{"compound": "B₂EuF₂O₃", "space_group": "P321", "method": "r2SCAN+U, with Eu²⁺ and U = 5 eV", "energy gap Eg including the 4f states at the r2SCAN+U level [eV]": 5.24}